First-principles data

Task: estimate the DD-PBE0 result for F_i in a melt-quenched a-InGaZnO4 model, dT/dt = -3 K/ps during the quench (fluoride site in the -1 state, F bound to 3 In (2.15, 2.24, 2.29 Å), EF at the CB edge, vs. ½F2) (remark: a learned potential made the glass; not checked against measurements; one site in one model).
Answer: E^f (q = -1) -3.52 eV

Q: What does DD-PBE0 give for the F_O defect in a-In-Zn-O (In/Zn = 5/1) (where the host O had bonds of 2.07 Å to Zn and 2.16, 2.19 and 2.33 Å to In, Fermi level at the bottom of the conduction band, with respect to 1/2 F2 and 1/2 O2) (remark: a learned potential made the glass; not checked against measurements; one site in one model)?
A: The E^f (q = +1) is -1.13 eV.

Q: What does HSE06 give for interstitial C near the interface of SiO2 on the polar faces of 4H-SiC (6.8 Å into the 4H-SiC from interface 1, the Si face, (0001), of 4H-SiC against SiO2, bonded to 1 C + 2 Si at charge +2, bonded to 1 C + 3 Si at charge -2, Fermi level at the VBM of 4H-SiC, against graphite) (remark: one site in one model; a lower state of another sort isn't counted; not checked against measurements)?
A: The defect formation energy E_f for q = +2 is 3.94 eV.

Task: estimate the r2SCAN+rVV10//rev-vdW-DF2 result for SiOH adsorbed on Si-terminated tetragonal WSi2(112) (remark: the same calculation in rev-vdW-DF2 missed its lab check).
Answer: formation energy w.r.t. H2O(g) + SiH4(g) + H2(g) -1.08 eV

Task: estimate the r2SCAN+rVV10//rev-vdW-DF2 result for C2H5 on Si-terminated NbSi2(10-12) (remark: the same calculation in rev-vdW-DF2 missed its lab check).
Answer: E_f (vs. CH4(g), H2(g)) 0.53 eV

Q: What does r²SCAN give for an O vacancy near the interface of monoclinic HfO2(001) on amorphous SiO2 (4.6 Å into the amorphous SiO2 from interface 2, at a site bonded to 2 Si, Fermi level at the VBM of monoclinic HfO2, against O2 molecules) (remark: one site in one model; not converged with the cell's size; not checked against measurements)?
A: The defect formation energy E_f for q = +2 is 3.57 eV.

Task: estimate the r2SCAN+rVV10//rev-vdW-DF2 result for CCHCHCCCH2CH2CO_ads on ruthenium (0001) (remark: the same calculation in rev-vdW-DF2 missed its lab check).
Answer: formation energy w.r.t. CH4(g) + H2O(g) + H2(g) 7.74 eV

Q: What does rev-vdW-DF2 give for CH3C(CH2)N on Si-terminated TaSi2(10-12) (remark: this method missed its lab check; the surface itself rearranges)?
A: The formation energy w.r.t. CH4(g) + NH3(g) + H2(g) is 1.69 eV.